Computed values

crystal  symmetry  method  electronic density of states near the Fermi level (within about 0.4 eV) [states/eV per atom]
Ru3WTa4  I4/mmm, #139  r2SCAN+D3(BJ)+SOC  0.801